Within HSE06@PBE, hexagonal CaLiP (P-62m) is found to have a calculated smallest direct gap of 2.321 eV.
CsGeCl3 (P21/m) was studied in GGA-PBEsol, where its volume equals 33 Å³ per atom.
Within rev-vdW-DF2, the (001) surface of Pd4S (P-421c) (11.1 Å film) is found to have a work function of 4.7 eV.
Within GGA-PBEsol, the (11-20) surface of rhombohedral GaBN$_{2}$ (R3m) (t$_{film}$ = 8.6 Å) is found to have a surface energy of 0.9 J/m².